Q: What does r2SCAN+rVV10 give for ML GeSe on an Al(110) electrode (remark: the sheet didn't stay whole)?
A: The ideal work of separation (unrelaxed) is 1.298 J m⁻², the vertical distance between the monolayer and the surface is 2.514 angstrom, the contact work function is 4.096 eV and the VL shift on addition of the two-dimensional layer is 0.081 eV.